Formula & Space group & System & Theory & Substitution energy [eV] \\
\hline
Cd4Se3Te & P3m1 & In substituting for Cd (site 2 of 4), 1 in 16 & DFT-PBEsol & 0.69 \\
MgCd$_2$ZnO$_4$ & P3m1 & point defect $\mathrm{Ga_{Cd}}$ (site 1 of 2), 1 in every 8 substituted & PET-OMat-S (machine-learned potential) & -1.80 \\